Calculations on Ru2B (101) in P4_2/mnm, #136 with r²SCAN yield a surface energy per unit area of 1.62 J/m^2. Calculations on ordered Cd0.75Zn0.25SnAs2 (110) in P-4, #81 with r²SCAN+rVV10 yield a surface energy per unit area of 0.70 J/m^2. Calculations on RhGa2ScO6 (0001) in R-3m, #166 with r²SCAN (remark: may be polar) yield a surface energy per unit area of 1.38 J/m^2. Calculations on In3Ni2Sc3 (10-10) in P-62m, #189 (non-spin-polarized) with r²SCAN yield a surface energy per unit area of 1.28 J/m^2.